DFT results

Within PBEsol, Sr2ZnPbTe4 in P2/m is found to have a lowest optical-branch frequency at the BZ center (negative for an imaginary mode) of -42.00 cm^-1.